First-principles data

Q: What does DFT (r2SCAN) give for Ag2Au4In3 (C2/m)?
A: The worst-axis resistivity scaling figure of merit ρ$_0$ × λ is 15.7 ×10⁻¹⁶ Ω m².

Q: What does DFT (r2SCAN) give for monoclinic Sr$_4$Ca$_8$Mg (C2/m)?
A: The worst-axis resistivity scaling figure of merit ρ$_0$ × λ is 27.6 ×10⁻¹⁶ Ω m².

Q: What does DFT (r2SCAN) give for tetragonal Ca$_2$Au$_4$GaAl$_3$ (P-4m2)?
A: The worst-axis resistivity scaling figure of merit ρ$_0$ × λ is 41.5 ×10⁻¹⁶ Ω m².

Task: estimate the DFT (r2SCAN) result for orthorhombic CaZn$_7$Al$_5$ (Imm2).
Answer: worst-axis resistivity scaling figure of merit ρ$_0$ × λ 19.5 ×10⁻¹⁶ Ω m²

Task: estimate the DFT (r2SCAN) result for rhombohedral Ta$_3$MnFe$_8$ (R3m).
Answer: worst-axis resistivity scaling figure of merit ρ$_0$ × λ 19.6 ×10⁻¹⁶ Ω m² and transport spin polarization 3 %

Q: What does DFT (r2SCAN) give for rhombohedral Ti$_4$Cr$_9$ (R-3m)?
A: The worst-axis resistivity scaling figure of merit ρ$_0$ × λ is 37.8 ×10⁻¹⁶ Ω m².

Q: What does DFT (r2SCAN) give for triclinic Pd$_{13}$Ga$_2$ (P-1)?
A: The worst-axis resistivity scaling figure of merit ρ$_0$ × λ is 15.2 ×10⁻¹⁶ Ω m².

Task: estimate the DFT (r2SCAN) result for tetragonal Y$_2$Zn$_7$Ga (P-4m2).
Answer: worst-axis resistivity scaling figure of merit ρ$_0$ × λ 14.7 ×10⁻¹⁶ Ω m²

Q: What does DFT (r2SCAN) give for tetragonal Ta$_2$PdPt$_9$ (P4/mmm)?
A: The worst-axis resistivity scaling figure of merit ρ$_0$ × λ is 29.7 ×10⁻¹⁶ Ω m².

Task: estimate the DFT (r2SCAN) result for rhombohedral LaYMg$_2$Ag$_4$ (R-3m).
Answer: worst-axis resistivity scaling figure of merit ρ$_0$ × λ 16.2 ×10⁻¹⁶ Ω m²

Task: estimate the DFT (r2SCAN) result for rhombohedral Pu$_2$Os$_3$Si (R-3m).
Answer: worst-axis resistivity scaling figure of merit ρ$_0$ × λ 13.2 ×10⁻¹⁶ Ω m² and transport spin polarization -5 %

Task: estimate the DFT (r2SCAN) result for monoclinic La$_8$Zn$_2$Si (C2/m).
Answer: worst-axis resistivity scaling figure of merit ρ$_0$ × λ 31.5 ×10⁻¹⁶ Ω m²

Q: What does DFT (r2SCAN) give for tetragonal Ba$_2$PtAu$_3$Sn$_4$ (P-4m2)?
A: The worst-axis resistivity scaling figure of merit ρ$_0$ × λ is 38.5 ×10⁻¹⁶ Ω m².

Q: What does r2SCAN+rVV10 give for trigonal ZrPoS (P3m1)?
A: The worst-axis resistivity scaling figure of merit ρ$_0$ × λ is 469 ×10⁻¹⁶ Ω m².

Q: What does DFT (r2SCAN) give for hexagonal Sc$_{10}$Sb$_3$As$_3$ (P-62m)?
A: The worst-axis resistivity scaling figure of merit ρ$_0$ × λ is 38.3 ×10⁻¹⁶ Ω m² and the transport spin polarization is 33 %.

Task: estimate the DFT (r2SCAN) result for hexagonal ZrIr$_3$B$_4$ (P6$_3$/m).
Answer: worst-axis resistivity scaling figure of merit ρ$_0$ × λ 28.3 ×10⁻¹⁶ Ω m²

Task: estimate the DFT (r2SCAN) result for monoclinic Ca$_2$YMgSe$_4$ (P2/m).
Answer: worst-axis resistivity scaling figure of merit ρ$_0$ × λ 34.5 ×10⁻¹⁶ Ω m²

Q: What does DFT (r2SCAN) give for Mg3IrIn3 (P63/mmc)?
A: The worst-axis resistivity scaling figure of merit ρ$_0$ × λ is 19.2 ×10⁻¹⁶ Ω m².

Q: What does DFT (r2SCAN) give for orthorhombic Sc$_6$CuGa$_5$ (Cmmm)?
A: The worst-axis resistivity scaling figure of merit ρ$_0$ × λ is 24.5 ×10⁻¹⁶ Ω m².

Task: estimate the DFT (r2SCAN) result for tetragonal La$_3$Pt$_2$Si$_2$N$_3$ (I4/mmm).
Answer: worst-axis resistivity scaling figure of merit ρ$_0$ × λ 28.1 ×10⁻¹⁶ Ω m²

Task: estimate the DFT (r2SCAN) result for orthorhombic Y$_4$CuAu$_3$ (Pmm2).
Answer: worst-axis resistivity scaling figure of merit ρ$_0$ × λ 21.8 ×10⁻¹⁶ Ω m²

Task: estimate the DFT (r2SCAN) result for hexagonal Zr$_2$CuGa$_3$ (P6$_3$/mmc).
Answer: worst-axis resistivity scaling figure of merit ρ$_0$ × λ 23.0 ×10⁻¹⁶ Ω m² and transport spin polarization -11 %

Q: What does DFT (r2SCAN) give for SrCu2GaAl (P4/nmm)?
A: The worst-axis resistivity scaling figure of merit ρ$_0$ × λ is 20.4 ×10⁻¹⁶ Ω m².

Task: estimate the DFT (r2SCAN) result for rhombohedral Rh$_3$Zn$_3$Sb (R-3m).
Answer: worst-axis resistivity scaling figure of merit ρ$_0$ × λ 19.2 ×10⁻¹⁶ Ω m²

Task: estimate the DFT (r2SCAN) result for tetragonal HfMnIn$_5$ (P4/mmm).
Answer: worst-axis resistivity scaling figure of merit ρ$_0$ × λ 26.7 ×10⁻¹⁶ Ω m²

Task: estimate the DFT (r2SCAN) result for tetragonal CaIn (I4/mmm).
Answer: worst-axis resistivity scaling figure of merit ρ$_0$ × λ 40.5 ×10⁻¹⁶ Ω m²

Task: estimate the DFT (r2SCAN) result for La3Sc4Ga4 (Immm).
Answer: worst-axis resistivity scaling figure of merit ρ$_0$ × λ 61.1 ×10⁻¹⁶ Ω m² and transport spin polarization 29 %

Q: What does DFT (r2SCAN) give for hexagonal BaAg$_2$Ga (P6$_3$/mmc)?
A: The worst-axis resistivity scaling figure of merit ρ$_0$ × λ is 66.7 ×10⁻¹⁶ Ω m².

Task: estimate the DFT (r2SCAN) result for Ti4VCo3 (Pmmm).
Answer: worst-axis resistivity scaling figure of merit ρ$_0$ × λ 18.8 ×10⁻¹⁶ Ω m² and transport spin polarization 27 %

Q: What does DFT (r2SCAN) give for orthorhombic LaScNi$_2$Si$_4$ (Amm2)?
A: The worst-axis resistivity scaling figure of merit ρ$_0$ × λ is 23.4 ×10⁻¹⁶ Ω m².

Q: What does DFT (r2SCAN) give for monoclinic Zr$_2$TiN$_2$ (C2/m)?
A: The worst-axis resistivity scaling figure of merit ρ$_0$ × λ is 29.6 ×10⁻¹⁶ Ω m².

Task: estimate the r2SCAN+rVV10 result for Y6Sb2TeSe3 (C2/m).
Answer: worst-axis resistivity scaling figure of merit ρ$_0$ × λ 34.2 ×10⁻¹⁶ Ω m²